MEAM (force field) run on FeCoNi in I4mm finished: lowest q = 0 optical phonon frequency ν_opt (minus sign if imaginary) = 130.4 cm⁻¹
r2SCAN run on TaVNbWO8 in Imm2, (010) facet, film 10.2 angstroms in thickness (remark: doubtful: the cell isn't fully relaxed) finished: workfunction = 3.9 eV
PBEsol run on GdFe2Ge2 in I4/mmm, (100) surface, 6.0 Å film finished: workfunction = 4.0 eV
PBE+D3(BJ) run on BiSbSeTe2 in R3m, two-dimensional structure, 3-layer stack finished: cleavage energy Ecl = 0.5 J/m^2